Calculated properties

[r²SCAN+U] Cs4Mo2O7(O2) (P1, No. 1): density = 4.27 g/cm³, energy above competing phases = 41 meV/atom
[r²SCAN+U] manganite (manganese oxyhydroxide): density = 4.36 g/cm³, energy above competing phases = 22 meV/atom [experimental value: density 4.33 g/cm³ (manganite, from specific gravity)]
[r²SCAN] rhodium vanadate (Cmm2, No. 35): density = 5.90 g/cm³, cohesive energy = 5.41 eV/atom, states at Fermi level = 0.113 per eV per atom
[r²SCAN] Ca4Au3In (Im-3m): density = 7.31 g/cm³, energy above competing phases = 69 meV/atom, cohesive energy = 3.34 eV/atom, states at Fermi level = 0.62 per eV per atom
[r²SCAN] FeCrO3 (R-3): density = 5.28 g/cm³, energy above competing phases = 19 meV/atom, cohesive energy = 5.38 eV/atom [experimental value: FeCrO3 (R-3c): density 5 g/cm³]
[r²SCAN+rVV10] delafossite LuAgO2: density = 8.48 g/cm³, energy above competing phases = 10 meV/atom, cohesive energy = 5.86 eV/atom
[r²SCAN] SrGeO3 (P212121): density = 4.61 g/cm³, energy above competing phases = 38 meV/atom, cohesive energy = 5.32 eV/atom [experimental value: SrGeO3 (triclinic, P-1): density 4.47 g/cm³ (direct density measurement)]
[r²SCAN+rVV10] CdIn2S4 (Fd-3m): density = 4.86 g/cm³, energy above competing phases = -43 meV/atom, cohesive energy = 3.52 eV/atom [experimental value: density 4.85 g/cm³ (cadmoindite, given as specific gravity)]
[r²SCAN] TiMoB4 (P6/mmm): density = 6.03 g/cm³, energy above competing phases = 71 meV/atom, cohesive energy = 6.56 eV/atom, states at Fermi level = 0.36 per eV per atom
[r²SCAN] Y2ThS4 (P4/mmm): density = 5.21 g/cm³, cohesive energy = 5.94 eV/atom, states at Fermi level = 0.284 per eV per atom
[r²SCAN+rVV10] SbO2F (Cmc2_1, No. 36): density = 5.82 g/cm³, cohesive energy = 4.10 eV/atom
[r²SCAN] RbHg3 (P63/mmc), no spin: density = 8.61 g/cm³, cohesive energy = 0.77 eV/atom, states at Fermi level = 0.51 per eV per atom
[vdW-DF-cx] SnSe (P4/nmm): density = 6.15 g/cm³, energy above competing phases = 153 meV/atom [experimental value: SnSe (Pnma): density 6.179 g/cm³ (273 K)]
[r²SCAN+rVV10] MnSb2Se4 (P-3m1, No. 164): density = 5.46 g/cm³, energy above competing phases = 42 meV/atom, cohesive energy = 3.27 eV/atom
[r²SCAN] Ag3TaS4 (P-43n, No. 218): density = 5.89 g/cm³, energy above competing phases = 85 meV/atom, cohesive energy = 4.04 eV/atom
[r²SCAN] thallium indium ditelluride (I-4m2, No. 119): density = 6.68 g/cm³, energy above competing phases = 61 meV/atom, cohesive energy = 2.69 eV/atom
[r²SCAN] L10 NiCu (P4/mmm): density = 9.32 g/cm³, energy above competing phases = 80 meV/atom, cohesive energy = 4.19 eV/atom, states at Fermi level = 0.92 per eV per atom
[r²SCAN] BaZnAsH (P4/nmm, No. 129): density = 5.43 g/cm³, energy above competing phases = 81 meV/atom, cohesive energy = 2.97 eV/atom
[r²SCAN] Ni2BeH (I-4m2, No. 119): density = 6.83 g/cm³, cohesive energy = 4.06 eV/atom, states at Fermi level = 0.357 per eV per atom
[r²SCAN] α-TiAu: density = 12.08 g/cm³, energy above competing phases = 6 meV/atom, cohesive energy = 4.52 eV/atom, states at Fermi level = 0.51 per eV per atom
[r²SCAN+rVV10] CaMnI4 (C2/m): density = 4.52 g/cm³, energy above competing phases = 18 meV/atom, cohesive energy = 3.23 eV/atom
[r²SCAN] CaFeAs2 (P2_1/m, No. 11): density = 5.06 g/cm³, energy above competing phases = -30 meV/atom, cohesive energy = 3.86 eV/atom
[r²SCAN] NaAgI2 (R-3m): density = 3.81 g/cm³, energy above competing phases = 115 meV/atom, cohesive energy = 2.40 eV/atom
[BEEF-vdW] Dy2CoCrO6 (P2_1/c, No. 14): density = 8.07 g/cm³
[r²SCAN+rVV10] Li2SiTeO6 (Pnn2): density = 4.79 g/cm³, energy above competing phases = 30 meV/atom, cohesive energy = 4.86 eV/atom
[r²SCAN] Sr3NiIrO6 (R-3c, No. 167): density = 6.87 g/cm³, energy above competing phases = 10 meV/atom, cohesive energy = 5.26 eV/atom
[rev-vdW-DF2] KTlO (C2/m): density = 6.14 g/cm³, energy above competing phases = -79 meV/atom
[r²SCAN+rVV10] B1 thallium chloride: density = 6.18 g/cm³, cohesive energy = 3.01 eV/atom [experimental value: density 6.37 g/cm³ (NaCl structure); TlCl (Pm-3m): cohesive energy 121.7 kcal/mol]
[r²SCAN] TaRu (P4/mmm, No. 123): density = 14.89 g/cm³, cohesive energy = 7.48 eV/atom, states at Fermi level = 0.92 per eV per atom [experimental value: density 14.83 g/cm³ (L1_0)]
[PBE] Hg2Ge2B4O11 (P1, No. 1): density = 2.76 g/cm³, cohesive energy = 5.33 eV/atom
[r²SCAN+rVV10] Cs2CuFeBr6 (I4/mmm): density = 4.99 g/cm³, energy above competing phases = 20 meV/atom, cohesive energy = 3.16 eV/atom
[r²SCAN] Ba3SrNb2O9 (P63/m): density = 5.56 g/cm³, energy above competing phases = -28 meV/atom, cohesive energy = 6.27 eV/atom